Calculated properties

According to r2SCAN disordered spins, Fe6Ga2C (P4/mmm, No. 123) (transition: Curie) has a mean-field TC from the disordered local moment (DLM) state of 1316 K.